Crystal & Space group & Case & Theory & Remark & Result \\
\hline
CsRbFe4As4 & C2/m & spins alternating (110) planes & SCAN & - & net magnetization 0.0 Bohr magnetons per atom \\
In2Ni & I4/mcm, no. 140 & - & PBEsol & doubtful & near-Fermi-level density of states (DOS, window half-width ≈ 0.2 eV) 0.466 states/eV per atom \\